Computed values

LAK on r2SCAN geometries gives an O atom (bonded to 2 In, 1 Ga and 1 Zn; 3.53 Å from the defect) at an O vacancy (charge +2; the missing O was bonded to 2 In and 2 Zn; nearest metals In at 2.0 Å, Zn at 2.5 Å, In at 2.6 Å, Zn at 3.1 Å and Zn at 3.3 Å) in reduced-density amorphous InGaZnO<sub>4</sub> (ρ = 5.53 g cm⁻³) (remark: such values missed their lab check; a learned potential made the glass; includes a lasting rearrangement of the glass) a ¹⁷O quadrupolar coupling constant C_Q of -1.51 MHz.